Computed values

## wurtzite AlN (space group P6$_3$mc, hexagonal), Sr$_{\mathrm{Al}}$ defect, net charge -1 e
HSE results
distance between Sr and its 3 nearest N neighbours: 2.26 Å
stretching force constant between strontium and each of its 3 nearest nitrogen atoms: 10.0 eV/Å²
d(Sr–N) for the 4th nearest N atom: 2.34 Å
Sr–N stretching force constant for the 4th nearest N atom: 7.6 eV/Å²

## wurtzite GaN (space group P6$_3$mc, hexagonal), Sr$_{\mathrm{Ga}}$ defect, net charge -1 e
GGA-PBEsol results
remark: from a small supercell, whose images affect the defect strongly
distance between Sr and its 3 nearest N neighbours: 2.29 Å
stretching force constant between strontium and each of its 3 nearest nitrogen atoms: 8.8 eV/Å²
d(Sr–N) for the 4th nearest N atom: 2.33 Å
Sr–N stretching force constant for the 4th nearest N atom: 7.6 eV/Å²